Mg3HgTe4 (space group P-43m, cubic)
functional: HSEsol
calculated E_g: 1.97 eV

Ca3Hg2Se3 (space group P4/mmm, tetragonal)
functional: r2SCAN+rVV10, with independent particles
imaginary part of the film's refractive index at 193 nm: 1.50
refractive index n of the film at 193 nm: 1.92
film thickness required to reach an optical density of 3 at 193 nm: 71 nm

(0001) Sc7B8O3 surface (space group R-3m, rhombohedral)
functional: r²SCAN
surface energy σ: 1.97 J/m2

Zn2AuAlTe4 (space group I-42m), temperature: 600, bands: hse06, carriers: holes, doping: 19
functional: AMSET without the carriers' screening of phonons (r2SCAN's bands fitted to HSE06's, with spin-orbit coupling)
Seebeck coefficient calculated with AMSET at 600 K and a hole concentration of 10¹⁹ cm⁻³: 368 μV K⁻¹
p-type PF_max (AMSET, 600 K): 15.7 μW/(cm K²)
peak thermoelectric power factor (PF) for holes along the most favorable axis calculated with AMSET at 600 K: 15.8 μW/(cm K²)
AMSET peak σS² along the most favorable axis divided by σS² along the least favorable axis at equal p-type doping and 600 K: 1.0
peak p-type ZT at 600 K with an assumed lattice thermal conductivity: 0.61

Na3Ti4O8 (space group R-3m), double counting: following, bands: r2scan, kelvin: 600, wavelength: 633
functional: r2SCAN+DMFT at 600 K with no U on the anions, paramagnetic
lowest DMFT plasmon energy E_p (most conductive polarization or polarization average): 1.71 eV

Ba4SrFeSb2O12 (space group R-3m, rhombohedral)
functional: r2SCAN+U
average volume per atom: 14.8 A^3/atom

Cu4AlS5 (space group I-4)
functional: r²SCAN
modulus of rigidity: 25 GPa
modulus of elasticity: 70 GPa

SiBC2 (space group P-4m2, tetragonal)
functional: r²SCAN
spin polarization of the current (negative for minority spin): 0.00 %
lowest plasma frequency ω_p along any direction: 5.58 eV
intraband plasma frequency maximised over crystal directions: 6.91 eV
electron mean free path–resistivity product λρ_0: 8.6 10⁻¹⁶ Ω m²
resistivity–mean free path product along the most favorable axis: 7.8 10⁻¹⁶ Ω m²
resistivity–mean free path product along the least favorable axis: 10.7 10⁻¹⁶ Ω m²

LiCa2NiH6 (space group Fm-3m)
functional: r²SCAN
average volume per atom: 9.2 A^3/atom

KCuCdTe2 (space group Pnma, orthorhombic)
functional: HSE06
total magnetic moment per atom: 0.00 μB/atom

BeGaBO4 (space group R-3, rhombohedral)
functional: r²SCAN
κ_L along the highest-κ direction at 300 K (r2SCAN, BTE): 17.52 W/m·K
r2SCAN lattice thermal conductivity to linear CTE ratio κ_L/α at 300 K: 4.87 MW/m

Li6SnGe (space group P4/mmm, tetragonal), spin-orbit: if heavy
functional: Eliashberg theory (on r2SCAN's linear response, with PBEsol's spin-orbit correction)
clean-limit coherence length (r2SCAN, with any SOC correction): 782 nm
λ⟨ω²⟩ (r2SCAN, with any SOC correction): 323 meV²